La at the Y position (LaY) in A-type yttria (1 in 18) was studied in optB86b-vdW (remark: doubtful: it includes the strain energy of another functional's geometry), where its substitution energy equals 0.54 eV.
Within DFT (PBE), Bi at the Se position (BiSe) in pyrite-type osmium diselenide (1 in 16) is found to have a substitution energy of 2.30 eV.
Hf at the Nb position (HfNb) in tetragonal ScSi2NbO8 (space group #119) (1 in 4) was studied in DFT (r2SCAN) (remark: doubtful: two programs disagree under PBEsol), where its substitution energy equals -0.55 eV.
Within DFT (PBE), Al at the Si position (AlSi) in β-cristobalite silica (space group #122) (under +1% of biaxial strain in the (001) plane, 1 in 8) is found to have a substitution energy of 2.41 eV.
Within DFT (PBE), Al at the Sn position (AlSn) (site 5 of 6) in triclinic Sn6Ge3Si5 (space group #1) (1 in 12) is found to have a substitution energy of 0.04 eV.
Ag at the Si position (AgSi) (site 2 of 2) in orthorhombic GeSi3O8 (space group #65) (1 in 6) was studied in DFT (PBE), where its substitution energy equals 10.11 eV.
Within DFT-LDA, Cl at the Se position (ClSe) (next to 3 Sc) in trigonal lead scandium selenide Pb2Sc2Se5 (space group #164) (1 in 20) (remark: doubtful: it includes the strain energy of another functional's geometry) is found to have a substitution energy of -1.12 eV.
Within PET-MAD-S 1.6 (machine-learned potential), Sn substituting for Bi (site 2 of 2) in Pb2Bi2Te5 (space group Cm) (1 in 8) is found to have a substitution energy of 0.03 eV.